DFT results

RPBE//rev-vdW-DF2 run on reaction Ru(cymene)(chd)* → Ru(cyclo[C(CH(CH3)2)CHCHC(CH2)CHCH])(chd)* + H* on Ru(0001) precovered with 3.8 NH per nm², 1.59 nm² cell, chd: 1,3-cyclohexadiene, cymene: p-cymene (remark: it binds differently on the clean surface) finished: ΔΔE_TS (covered − clean, each vs. gas phase) = 0.88 eV
harmonic transition-state theory on RPBE//rev-vdW-DF2 run on the reaction SiICH3* → CH3* + SiI* on Si-terminated C54-TiSi2(111) finished: log₁₀ of the forward rate constant kf (s⁻¹) at 200 °C = 0.1, log₁₀ of the forward rate constant kf (s⁻¹) at 300 °C = 2.4, log₁₀ of the forward rate constant kf (s⁻¹) at 400 °C = 4.1, log10 of the reverse rate coefficient in s⁻¹ per surface site at 300 °C, for unit coverages of the reacting species = 6.8
transition-state theory on ωB97M-V//r²SCAN+rVV10 run on amorphous Si3N4 with surface densities of 4.3 NH2 and 4.3 NH per nm², reaction Mo(CO)6 → MoC6O6(NH2)* (in which the surface's Si-N bond parts, with what it took from the surface in brackets) at a full inhibitor layer of acetic acid (bound by AcOH + NH2* → C2H3O2* + NH3; 4.3 per nm²), 1.16 nm² supercell, gas pressure 10 Pa (remark: not checked against measurements; its edge-sharing tetrahedra may be unusually reactive; one patch of a glass that a learned potential made; the slab has a lower form; with estimated vibrations) finished: log10 of the first-order rate constant for reaction of the adsorbed species, in s⁻¹, at 250 °C = -5.3
transition-state theory on optB88-vdW//r²SCAN+rVV10 run on amorphous SiO2 with 4.1 OH per nm², reaction O-H* + Mo(NtBu)2(NMe2)2 → O-Mo(NtBu)2(NMe2)* + HNMe2 (Mo(NtBu)2(NMe2)2 = bis(tert-butylimido)bis(dimethylamido)molybdenum) at a full inhibitor layer of acetic acid (bound by AcOH + OH* → C2H3O2* + H2O; 3.4 per nm²), 1.45 nm² cell, gas at 10 Pa (remark: not checked against measurements; an unconfirmed saddle; one patch of a glass that a learned potential made; the slab has a lower form; with estimated vibrations) finished: Arrhenius activation energy of the surface reaction starting from the adsorbed state at 250 °C = 0.63 eV, log10 of the first-order rate constant for reaction of the adsorbed species, in s⁻¹, at 250 °C = 5.3, log10 of the fraction of impinging molecules that react at 250 °C = -5.6
transition-state theory on r²SCAN+rVV10 run on amorphous HfO2 with 6.7 OH per 100 Å² of surface, reaction O-[C6H11]* + MoCl5 → O-MoCl4* + [C6H11]Cl at a full inhibitor layer of 3-hexyne (bound by hexyne + H* → C6H11*; 2.5 per nm²), less one molecule per cell,, 1.19 nm² supercell, gas pressure 10 Pa (remark: not checked against measurements; one patch of a glass that a learned potential made; with estimated vibrations) finished: log10(ν / s⁻¹) of the reaction out of the adsorbed state at 400 °C = 12.9, log10 of the first-order rate constant for reaction of the adsorbed species, in s⁻¹, at 400 °C = -2.7
r²SCAN+rVV10 run on GaN (wurtzite), Sc content 16.7% of cation sites, (0001) epitaxial film, +2% biaxial strain, alloy modeled by one Ga40Sc8N48 SQS (remark: not checked against measurements) finished: kt^2 = 8.7 %
r²SCAN+rVV10 run on bare W(110), reaction Hf(OtBu)4 → C16H35HfO4* + H* (by C-H scission; Hf(OtBu)4 = tetrakis(tert-butoxo)hafnium) at a full inhibitor layer of trimethoxy(propyl)silane (bound by Si(nPr)(OMe)3 → SiC5H13O2* + CH2O* + ½ H2; 2.0 per nm²), less one molecule per cell,, 1.48 nm² cell (remark: the reference layer relaxed to a lower form) finished: TS bond length of the reacting C–H pair = 1.50 angstrom, TS bond length of the reacting H–W pair = 1.83 angstrom, TS bond length of the reacting C–W pair = 2.40 angstrom
r²SCAN+rVV10 run on amorphous organosilicate dielectric (SiCOH) with a CH2 bridge fraction of 0.25 (model composition Si32C16O48H32), one H2O molecule, most stable location in one simulation box, center-to-nearest-atom distance in undisturbed glass: 2.26 Å, shortest contact: H···O 1.95 Å (remark: not checked against measurements; the glass is a bond-switching model) finished: solution energy (relative to the free gas, negative if bound) = -0.59 eV, change in zero-point energy on dissolution = 0.10 eV
HSE06 on r²SCAN geometries run on amorphous In-Ga-Zn oxide (In:Ga:Zn = 10:1:1), In atom (neighbours O at 2.12, 2.14, 2.16, 2.18 and 2.63 Å; H at 1.92 Å; nearest metal Ga at 3.11 Å; 1.92 Å from the defect) at interstitial H (charge -1; as H on metal; nearest metals In at 1.9 Å, In at 2.0 Å, Ga at 2.8 Å, Ga at 3.0 Å and In at 3.1 Å) (remark: such values missed their lab check, which had only other elements; a learned potential made the glass; usually not the lowest form at this charge) finished: indium-115 quadrupolar coupling C_Q = -188 MHz, electric field gradient asymmetry parameter = 0.52
r²SCAN+rVV10 run on amorphous InGaZnO4 with 6.9 OH per nm², reaction O-H* + O-SiH3* → (O)2SiH2* + H2 (later ligand exchange; following O-H* + SiH3(NiPr2) → O-SiH3* + HNiPr2; the grafted Si is bonded to one O of the surface), 1.16 nm² cell (remark: one patch of a glass that a learned potential made) finished: zero-point vibrational energy correction to the barrier height = -0.08 eV
PBEsol ΔSCF on r²SCAN+rVV10 geometries run on adsorbate-free Si(100) with buckled Si-Si dimers in a p(2×2) arrangement, Cl atom (bonded to Zr, and to Si of the surface; one of 2 alike) of intact adsorbed ZrCl4, coverage = 0.85/nm2 (remark: its lab check passed, but had no case like this; partly dissociated, with a bond stretched by over 18%; at best metastable, as a reacted form is lower) finished: binding energy Eb of the chlorine 2p3/2 level with respect to the vacuum level of the surface without adsorbates (calibrated to one measured line) = 204.67 eV
RPBE//rev-vdW-DF2 run on CHCHC adsorbed on Rh(111) already carrying 4.0 I adatoms per square nanometre, slab cell with a surface area of 1.01 nm² (remark: the same calculation in rev-vdW-DF2 missed its lab check on clean surfaces) finished: formation energy relative to CH4(g) and H2(g) = 5.00 eV, shift in adsorption energy vs. the clean surface (positive if weaker) = 0.77 eV
PBEsol on HSE06 geometries run on 4H-CSi, (Mg_Si–V_C) defect complex, 4H polytype, charge -1, spin 1/2, on the hexagonal site of C and the quasi-cubic site of Si, about Cs symmetry, nucleus: Si with 4 C at 1.88 to 1.89 Å, 3.03 Å from the atom with the most spin, mean of 2 alike (remark: the isotropic part lacks core polarization) finished: isotropic part of the ²⁹Si hyperfine tensor = -22.3 MHz, anisotropic ²⁹Si hyperfine constant b (A∥ = a + 2b) = -1.81 MHz
PBEsol on HSE06 geometries run on HfO2/SiO2/(110) Si heterostructure, O vacancy (charge 0; 2.5 Å into the amorphous SiO2 from the Si/SiO2 interface at the channel's upper face; nearest its centre are Si at 1.3 Å, Si at 1.3 Å and O at 2.0 Å) in a stack (remark: atoms' shifts narrowly missed their lab check; one small model of the interface) finished: change in initial-state O 1s binding energy caused by the defect at one atom 2.7 Å from its centre = -0.08 eV, change in initial-state O 1s binding energy caused by the defect at one atom 2.8 Å from its centre = 0.06 eV, change in initial-state Si 2p binding energy caused by the defect at one atom 3.2 Å from its centre = 0.03 eV, change in initial-state Si 2p binding energy caused by the defect at one atom 3.4 Å from its centre = 0.04 eV, change in initial-state O 1s binding energy caused by the defect at one atom 3.5 Å from its centre = -0.10 eV, change in initial-state O 1s binding energy caused by the defect at one atom 3.6 Å from its centre = 0.00 eV
a mean-field microkinetic model on rev-vdW-DF2 (worse than guessing on published processes) run on thermal ALD of RhSi on Si-terminated MnP-type RhSi(011) (axes b < a < c) from [RhCl(CO)2]2, then SiH4, then H2, doses: 10 Pa for 2 s then 100 Pa for 10 s then 100 Pa for 10 s, with 5 s purges (remark: this model missed its lab check; growth from the precursor alone may be false; the model has no sink for the precursor's carbon, so any that stays limits growth; some by-products' volatility is assumed; saturation is unsure, as dense layers rebuild the surface; a dose's limit may be the assumed depth at some temperatures) finished: lowest deposition temperature within the ALD window, scanned from 50 to 400 °C = 200 °C
B2GP-PLYP-D3(BJ)//ωB97X-D3(BJ) run on gas-phase dissociative electron attachment e⁻ + AlMe(NMe2)2 → AlMe(NMe2)⁻ + NMe2 (remark: not checked against measurements) finished: minimum energy thermochemically required for the reaction at 0 K = 3.01 eV